Simulation summary

(RPA+rSE)@PBEsol//r2SCAN+rVV10 run on 3/4-ML F-covered AlN(0001) (ML = one F per top Al) after uptake of 6.0 HF per nm², reaction HF(g) → HF(surface, split or whole), in-plane supercell area: 1.00 nm2 (remark: not checked against measurements; a rebuilt layer, which a real surface needn't reach; the polar slab has an unscreened field) finished: mean reaction energy (from zero up to this coverage) = -2.16 eV
r2SCAN+rVV10 run on HBr-covered GaN(10-10) (9.1 HBr/nm², initially bare), reaction HBr(g) → HBr(surface, split or whole), in-plane supercell area: 0.99 nm2 (remark: not checked against measurements; a rebuilt layer, which a real surface needn't reach) finished: mean reaction energy (from zero up to this coverage) = -2.26 eV, mean reaction energy (from 6.1 per nm² up to this coverage) = -0.79 eV
rev-vdW-DF2//r2SCAN+rVV10 run on Si(100) slab with I surface coverage of 10.2 atoms per square nanometre, built from the bare p(2×2) surface with buckled dimers, reaction 1/2 I2(g) → I(surface), in-plane supercell area: 1.18 nm2 (remark: r2SCAN+rVV10 missed its lab check on metals; a rebuilt layer, which a real surface needn't reach) finished: mean reaction energy (from zero up to this coverage) = -1.19 eV, mean reaction energy (from 8.5 per nm² up to this coverage) = -0.48 eV
HSE06//r2SCAN+rVV10 run on 4H-SiC(11-20), clean before adsorbing 3.7 O nm⁻², reaction O(g) → O(surface), in-plane supercell area: 1.07 nm2 (remark: r2SCAN+rVV10 missed its lab check on metals; a lower structure may exist; a rebuilt layer, which a real surface needn't reach) finished: mean reaction energy (from zero up to this coverage) = -6.62 eV
rev-vdW-DF2//r2SCAN+rVV10 run on Al(100) surface carrying 6.3 adsorbed nitrogen atoms per nm², with no termination before adsorption, reaction N(g) → N(surface), in-plane supercell area: 1.27 nm2 (remark: r2SCAN+rVV10 missed its lab check; a rebuilt layer, which a real surface needn't reach) finished: mean reaction energy (from zero up to this coverage) = -7.04 eV
RPBE//r2SCAN+rVV10 run on cubic TaN(100), bare before modification, with each of 7.8 N per nm² replaced by 3 F, reaction N(surface) + 3 HF(g) → 3 F(surface) + NH3(g), in-plane supercell area: 0.77 nm2 (remark: not checked against measurements; a rebuilt layer, which a real surface needn't reach; r2SCAN+rVV10's magnetism here may be an artefact; the slab may be too thin; the starting surface has a lower form) finished: mean reaction energy (from zero up to this coverage) = -3.49 eV, mean reaction energy (from 5.2 per nm² up to this coverage) = -3.15 eV
rev-vdW-DF2//r2SCAN+rVV10 run on rearranged bare-surface C54-TiSi2(001) with 11.5 F atoms per nm² adsorbed, reaction 1/2 F2(g) → F(surface), in-plane supercell area: 1.57 nm2 (remark: not checked against measurements; a rebuilt layer, which a real surface needn't reach) finished: mean reaction energy (from zero up to this coverage) = -4.16 eV, mean reaction energy (from 7.7 per nm² up to this coverage) = -4.05 eV
HSE06//r2SCAN+rVV10 run on 1L MoS2, fluorine-for-sulfur substitution, 1.4 atoms/nm², reaction S(surface) + 1/2 F2(g) → F(surface) + 1/2 S2(g), in-plane supercell area: 1.40 nm2 (remark: not checked against measurements) finished: mean reaction energy (from zero up to this coverage) = 0.17 eV
RPBE//r2SCAN+rVV10 run on Ge(110), with one H on each top Ge atom, after adsorbing 1.5 HCl per nm², reaction HCl(g) → HCl(surface, split or whole), 1.36 nm² cell (remark: r2SCAN+rVV10 missed its lab check on metals; a rebuilt layer, which a real surface needn't reach) finished: mean reaction energy (from zero up to this coverage) = 0.08 eV, mean reaction energy (from 0.7 per nm² up to this coverage) = -0.07 eV
r2SCAN+rVV10 run on Ru(10-10) surface carrying 6.5 adsorbed fluorine atoms per nm², with no termination before adsorption, reaction 1/2 F2(g) → F(surface), in-plane supercell area: 0.92 nm2 (remark: this method missed its lab check; its electronic state is in doubt; r2SCAN+rVV10's magnetism here may be an artefact) finished: mean reaction energy (from zero up to this coverage) = -3.47 eV, mean reaction energy (from 4.4 per nm² up to this coverage) = -3.28 eV
RPBE//r2SCAN+rVV10 run on Nb(110) surface carrying 19.6 adsorbed nitrogen atoms per nm², with no termination before adsorption, reaction 1/2 N2(g) → N(surface), in-plane supercell area: 0.92 nm2 (remark: r2SCAN+rVV10 missed its lab check) finished: mean reaction energy (from zero up to this coverage) = -1.94 eV, mean reaction energy (from 13.0 per nm² up to this coverage) = -1.69 eV
r2SCAN+rVV10 run on initially bare InP(110), after adsorbing 1.4 N per nm², reaction NH3(g) → N(surface) + 3/2 H2(g), 1.47 nm² cell (remark: this method missed its lab check on metals; a rebuilt layer, which a real surface needn't reach; this coverage is unstable against its neighbours, or a lower structure was missed) finished: mean reaction energy (from zero up to this coverage) = 1.60 eV